Simulation summary

crystal, symmetry, case, method, result
MgZnSe2, R-3m, "+2% uniaxial strain along [0001], other dimensions held", WC, calculated bandgap energy 0.20 eV
AlAs3Ga2, P3m1, -, GFN1-xTB (tight binding), stiffness matrix element C44 25.21 GPa